r²SCAN gives the (110) surface plane of ordered Sc0.6In0.4N in C2/m (9.1-Å-thick slab) a surface energy γ of 2.37 J m-2.